DFT results

At the r2SCAN on r2SCAN+rVV10 geometries level, a surface Mo atom (bonded to 10 Mo, and to C and Al of the adsorbate; 0.1 Å above the adsorbate-free surface's top heavy atom) beside intact adsorbed AlHMe2 on bare Mo(110) surface (adsorbed at a surface density of 0.89 × 10¹⁴ per cm²) (remark: partly dissociated, with a bond stretched by over 18%; at best metastable, as a reacted form is lower) shows a ground-state QTAIM charge of Mo of 0.03 e and a QTAIM charge of Mo in the presence of the core hole, including the hole's charge of -0.45 e.